Simulation summary

Calculations on a zirconium substitutional on titanium (ZrTi) (3-fold site) in Ti₃AlC₂ in P6₃/mmc, #194 (1/24 substitution) with DFT-r2SCAN yield a lattice constant a of 3.081 Å, a lattice constant c of 18.69 Å, a mean distance from the doped site to its 3 nearest neighbours of 2.197 Å and a change in volume per atom of 1.121 %.